- GaPt2Zr2 [No. 15], (010) face, 5.6 Å thick film: HSE12 (remark: doubtful: it includes the strain energy of another functional's geometry) surface energy σ 1.82 J/m2
- ScZn2 [No. 194], neutral zinc vacancy (12-fold site), 36-atom supercell: DFT (PBEsol) density of states within about 0.4 eV of the Fermi energy 0.866 states/eV per atom
- CoMn3Si2V2 [No. 160], (11-20) face, 5.9 Å thick film: DFT (PBEsol) (remark: doubtful) density of states within about 0.2 eV of the Fermi energy 0.786 states/eV per atom, spin polarisation of the electronic states near the Fermi level -23.51 %, largest local magnetic moment (spin contribution) 1.714 Bohr magnetons
- NbSe5 [No. 63], 2D sheet, thickness of 3 layers: BEEF-vdW density of states within about 0.2 eV of the Fermi energy 0.332 states/eV per atom
- AlAs3B2 [No. 119]: r2SCAN meta-GGA volume per atom 16.5 A^3/atom
- STeW [No. 216], sulfur-site arsenic, 1/16 substitution: r2SCAN+D3(BJ)-ATM (remark: doubtful: the cells may differ in a second way, such as a distortion that only some of them made, so their differences needn't come from the stated change) density of states within about 0.4 eV of the Fermi energy 0.551 states/eV per atom
- CsSe2Tl [No. 140]: PET-MAD-S 1.6 (machine-learned potential) B0 20 GPa
- FeZn [P4/mmm], (101) surface, 10.5 Å film: r2SCAN meta-GGA density of states within about 0.2 eV of the Fermi energy 0.538 states/eV per atom, spin polarisation of the electronic states near the Fermi level -47.74 %, largest local magnetic moment (spin contribution) 2.786 Bohr magnetons
- Ni2SbSn, (010)-oriented slab, thickness t ≈ 10 Å (ordered-cell indices), Ge substitution at the outermost Sn sites: HISS theoretical bandgap energy 0.00 eV
- Fe3Mg2P [No. 166]: r2SCAN-L (remark: not the ground state) density of states within about 0.4 eV of the Fermi energy 0.679 states/eV per atom, spin polarisation of the electronic states near the Fermi level -42.58 %, largest local magnetic moment (spin contribution) 1.934 Bohr magnetons
- BaNa2Se4Si [No. 121]: r2SCAN meta-GGA electron effective mass m* 0.45 m0
- MgMoO4 [No. 15], 2D sheet, thickness of 2 layers: rVV10 EA 5.20 eV